First-principles data

At the DFT-LDA level, MgO6PbSc2 (P-6m2) shows a m_e* of 0.57 m_0.
According to DFT-LDA, zinc-blende BP (F-43m) (-1.5% biaxial strain in the (001) plane) has a total energy per atom referenced to zero strain of 6.608 meV/atom and a mean in-plane stress (negative in compression) of -6.385 GPa.